Computed values

Formula & Case & Functional & Remark & Result \\
\hline
MeOH adsorbed on hydroxylated α-Al2O3(0001), with 15.3 bridging OH per nm² & associative (non-dissociative) adsorption at 0.73 nm⁻² & RPBE-D3//r²SCAN+rVV10 & not checked against measurements & adsorption energy (negative if bound) -0.67 eV \\
the gas-phase reaction AsH2(NMe2) → AsH3 + MeN=CH2 & - & PBE0-D3(BJ) & - & magnitude of the imaginary vibrational frequency at the first-order saddle point 740 cm-1; d(C-H) of the breaking bond in the transition state 2.179 Å; d(As-N) of the breaking bond in the transition state 1.958 Å; As-H distance of the forming bond at the TS 2.008 Å \\
the reaction Mo(PF2)* → Mo* + PF2* on Mo(110) & - & RPBE//rev-vdW-DF2 & the saddle has no imaginary mode on a rigid slab & forward barrier E$_{a}$,fwd, referenced to the adsorbed reactant 0.22 eV \\
breakdown of CH$_{3}$NCH already adsorbed on Al/Sc-terminated Al$_{3}$Sc(111) into CH$_{3}$N* and CH* & - & harmonic transition-state theory on optB88-vdW//rev-vdW-DF2 & the same calculation in rev-vdW-DF2 missed its lab check on barriers & log10 of the forward rate constant in s⁻¹ at 200 °C 6.0; log10 of the forward rate constant in s⁻¹ at 300 °C 7.3; log10 of the forward rate constant in s⁻¹ at 400 °C 8.2; log₁₀(k_−1/s⁻¹), reverse step, per site with θ = 1 for each reacting adsorbate, T = 300 °C 0.2 \\
neutral Tc atom interacting with a neutral Ta atom in vacuum & lowest electronic state found, unrestricted calculation & scalar-relativistic r²SCAN & - & 2M_S at R = 1.5 Å 0.00; 2M_S at R = 1.6 Å 0.00; 2M_S at R = 1.8 Å 0.00 \\
fluorine adsorption system on bcc tungsten (110) with one adsorbed atom per cell & cell cross-section parallel to the surface: 114 Å² & r2SCAN & - & average W–F bond length between deposited atoms and the substrate 1.88 Å \\
gaseous WClBr2 & name: dibromochlorotungsten & ωB97M-V without VV10//ωB97X-D3(BJ) & not checked against measurements & mean static electronic polarisability 14.7 Å³ \\
ZB InP & B$_{In}$, charge 0, Td symmetry, local vibrational mode: the 2nd highest of 2, 3-fold degenerate, in a phonon gap & r2SCAN & - & kinetic energy fraction of the mode localised on the largest contributor of the 4 P neighbours at 2.10 Å from the defect B 0.18; squared amplitude of the normalized mass-weighted eigenvector on a P atom 2.10 Å from the defect B, 2nd largest of 4 such values 0.17; mode KE fraction on one P at 2.10 Å from defect B (3rd highest of 4 values) 0.17; squared amplitude of the normalized mass-weighted eigenvector on a P atom 2.10 Å from the defect B, 4th largest of 4 such values 0.17; KE(defect B)/KE(mode) 0.11 \\
amorphous SiO$_{2}$ with 4.1×10¹⁴ OH/cm² & methoxo(methyl)bis(methylcyclopentadienyl)hafnium adsorbed on a full inhibitor layer of butylphosphonic acid (bound by BuPO3H2 + OH* → PC4H10O3* + H2O; 3.4 per nm²), less one molecule per cell,, slab cell with a surface area of 1.45 nm² & transition-state theory on r²SCAN+rVV10 & not checked against measurements; a better pose may have been missed; one patch of a glass that a learned potential made; the slab has a lower form; with estimated vibrations & Arrhenius desorption activation energy of the intact molecule at 250 °C 0.74 eV; log10 of the pre-exponential factor for molecular desorption in s⁻¹ at 250 °C 18.8; common logarithm of k$_{des}$ in s⁻¹ for the molecularly adsorbed species leaving intact at 150 °C 9.9; common logarithm of k$_{des}$ in s⁻¹ for the molecularly adsorbed species leaving intact at 250 °C 11.6; common logarithm of k$_{des}$ in s⁻¹ for the molecularly adsorbed species leaving intact at 350 °C 12.8 \\
W grown pseudomorphically on Ir(100) & 2-monolayer film & r²SCAN+rVV10 & - & Φ 4.90 eV; shortest bond from the contact layer to a substrate Ir atom 2.68 Å; first-layer Bader charge per atom 0.61 e; absolute Hirshfeld spin moment per atom of the top layer 0.00 μ_B; top-layer d-band center, ε$_{d}$ − E$_{F}$ -0.04 eV \\
a-Al$_{2}$O$_{3}$-coated a-SiO$_{2}$ & O atom (bonded to 1 Si at 1.61 Å and 1 Al at 1.74 Å with an angle of 132°; 5.3 Å from the defect's centre; 0.5 Å into the amorphous Al2O3 from the interface) at an O vacancy (charge 0; 0.6 Å into the amorphous Al2O3 from the interface) in a stack & r²SCAN ΔSCF on HSE06 geometries & atoms' shifts narrowly missed their lab check; one small model of the interface & defect-induced shift in the O 1s binding energy of the same atom 0.00 eV \\
freestanding (111)-oriented ZrO$_{2}$ thin film 3 cation layers thick, cut from the ferroelectric orthorhombic Pca2_1 phase & polar axis [001], coverage of 4 H$_{2}$O per 46 Å² on each face, with 1 H⁺ per 46 Å² shifted from the positive face to the negative face & r²SCAN+rVV10 & not checked against measurements & average cation–OH bond length for 2-fold coordinated OH on the positive polar surface 2.24 Å; mean q$_{Bader}$ of OH bound to 2 cations (P+ surface) -0.71 e; average cation–OH bond length for 3-fold coordinated OH on the positive polar surface 2.27 Å; mean q$_{Bader}$ of OH bound to 3 cations (P+ surface) -0.70 e; average cation–H$_{2}$O bond length for 1-fold coordinated H$_{2}$O on the positive polar surface 2.33 Å; mean q$_{Bader}$ of H$_{2}$O bound to 1 cation (P+ surface) 0.01 e \\
a-InGaZnO$_{4}$ (cooling rate 3 K/ps) & O atom (neighbours Ga at 1.83 Å (which has 4 O), Zn at 1.92 Å (4 O), Zn at 1.93 Å (4 O)), sample 1, generated by quenching, no defect introduced & r2SCAN & not checked against measurements; a learned potential made the glass & initial-state O 1s core-level shift (CLS) from the mean O binding energy in the defect-free film -0.27 eV \\
gas-phase dissociative electron attachment e⁻ + tBu-dad → (CH3)3CNCHCNC(CH3)3⁻ + H & parent molecule: 1,4-di-tert-butyl-1,4-diazabutadiene & ωB97M-V//ωB97X-D3(BJ) & not checked against measurements & thermodynamic threshold energy at 0 K 2.88 eV \\
O interstitial in amorphous In-Ga-Zn-O (In:Ga:Zn = 1:1:2) & at a site where it rests at charge 0 as a peroxide ion, with O bonded to Ga at 2.13 Å, Zn at 2.16 Å, In at 2.22 Å, and O bonded to Ga at 1.91 Å, Zn at 2.10 Å, Zn at 2.11 Å & r2SCAN & a learned potential made the glass; not checked against measurements, and a related check on crystals missed; the RPA puts such levels lower in energy; one site in one model; includes a lasting rearrangement of the glass & transition level ε(0/2−) measured down from the CBM 0.62 eV \\
gaseous Ir(PH3)⁻ & anion of: (phosphine)iridium & ωB97M-V//ωB97X-D3(BJ) & a ground state's spin is unsure & multiplicity of the electronic ground state 3 \\
substitutional fluorine impurity (F_O) in an amorphous oxide of In and Zn in the atomic ratio 5:1 & at an O site originally bonded to Zn at 2.04 Å, In at 2.27 Å, In at 2.32 Å, In at 2.43 Å, In at 2.53 Å, Fermi level at the conduction band minimum, against ½F2 and ½O2 & HISS & a learned potential made the glass; not checked against measurements; one site in one model & formation energy at charge +1 -1.49 eV; formation energy at charge -1 0.41 eV \\
the reaction CH4* → CH3* + H* on Ir(111) precovered with 5.8 I per nm² & 1.03 nm² cell & harmonic transition-state theory on RPBE//rev-vdW-DF2 & the reactant is unbound in this method, so this means little & log10 of the forward rate constant in s⁻¹ at 200 °C -2.3; log10 of the forward rate constant in s⁻¹ at 300 °C -0.1; log10 of the forward rate constant in s⁻¹ at 400 °C 1.5 \\
C vacancy near the interface of SiO2 on 4H-SiC(11-20) & 4H-SiC side of interface 1, depth 3.8 Å, site with 4 Si neighbors & HSE06 & one site in one model & net spin polarization N↑ − N↓ in charge state +2 0.00 μ_B; smallest Si-Si interatomic distance across the vacant site (charge state +2) 3.24 Å \\
neutral B atom interacting with a neutral Pb atom in vacuum & lowest electronic state found, unrestricted calculation & scalar-relativistic r²SCAN & - & 2M_S at R = 0.2 Å 1; 2M_S at R = 0.25 Å 1; 2M_S at R = 0.3 Å 1; 2M_S at R = 0.35 Å 1; 2M_S at R = 0.4 Å 1; 2M_S at R = 0.45 Å 1 \\
zincite (ZnO) & nearest-neighbor N$_{O}$–N$_{O}$ pair, charge +1, spin 1/2, about C1 symmetry, nucleus: Zn with 3 O at 1.92 to 1.93 Å and 1 N at 2.16 Å, 2.16 Å from the atom with the most spin & PBEsol on HSE06 geometries & this charge is never the stable one; the isotropic part lacks core polarization & ⁶⁷Zn isotropic hyperfine interaction A$_{iso}$ 18.2 MHz; Zn-67 anisotropic HFCC A$_{dip}$ (A∥ = A$_{iso}$ + 2A_dip) 2.08 MHz \\
GaMe3 adsorbed on Ge(100)-(2×1), with one OH and one H on each dimer, and every OH on the same side of the row & associative (non-dissociative) adsorption at 0.78 nm⁻² & r²SCAN+rVV10 & at best metastable, as a reacted form is lower in r2SCAN+rVV10 & surface distortion energy 0.09 eV; adsorbate distortion energy 0.18 eV; ΔE$_{int}$ of the deformed adsorbate and slab -1.34 eV; nonlocal dispersion contribution to the adsorption energy -0.34 eV \\
amorphous HfO$_{2}$ with 6.7×10¹⁴ OH/cm² & reaction O-[C3H7Cl2Si]* + HfCp(NMe2)3 → O-Hf(C5H5)(NMe2)2* + [C3H7Cl2Si]NMe2 (HfCp(NMe2)3 = (cyclopentadienyl)tris(dimethylamido)hafnium) at a full inhibitor layer of trichloro(propyl)silane (bound by Si(nPr)Cl3 + H* → SiC3H7Cl2* + HCl; 2.5 per nm²), 1.19 nm² surface unit cell, gas-phase pressure of 10 Pa & transition-state theory on optB88-vdW//r²SCAN+rVV10 & not checked against measurements; from a constrained structure, not a true saddle; one patch of a glass that a learned potential made; with estimated vibrations & log10 of the rate constant from the adsorbed state in s⁻¹ at 250 °C -25.9 \\
reaction Al(CH2CHCH2)(N(CH3)2)2* → Al(CH2CHCH2)(N(CH3)2)* + N(CH3)2* on Al/Co-terminated CoAl(110) & - & rev-vdW-DF2 & - & Al–N distance in the transition state, breaking bond 2.44 Å; magnitude of the TS imaginary frequency with the slab atoms held fixed 163 cm-1; q$_{Bader}$(ads) at the TS -0.30 e; ZPVE correction to the forward barrier height -0.02 eV \\